compound, symmetry, method, remark, formation energy [eV/atom]
Bi₄ScSe₇, P3̄m1, PET-MAD-S 1.6 (machine-learned potential), doubtful: it includes the strain energy of another functional's geometry, -0.68
ordered Sn₀.₅Si₀.₅O₂, R3m, MACE-MPA-0 (machine-learned potential), -, -2.18
Al₇PN₂Sb₄, R3m, r²SCAN, -, -0.18
Zn₃PbS₃Te, R3m, LDA, doubtful: it includes the strain energy of another functional's geometry, -0.56
Pb₂B₂SiO₇, P4̄2₁m, SCAN, doubtful: it includes the strain energy of another functional's geometry, -2.30
InZnCsCl₆, P312, SevenNet-0 (machine-learned potential), -, -1.43
Ir₄FeSr₂Ge₃, P4̄m2, PET-OMat-S (machine-learned potential), -, -0.48
In₂Fe₃Ti, P4/mmm, PET-OMat-S (machine-learned potential), -, 0.07
Ga₂AgAu₂Ni₃, Amm2, r²SCAN, -, -0.03
Au₄Ni, I4/mmm, MS0, doubtful: it includes the strain energy of another functional's geometry, 0.05
Al₂NiIr₂MnHf₂, P4̄m2, RPA@r2SCAN, doubtful: it includes the strain energy of another functional's geometry, -0.78
Al₄Pd₅Sc, P4/mmm, vdW-DF3-opt2, -, -0.88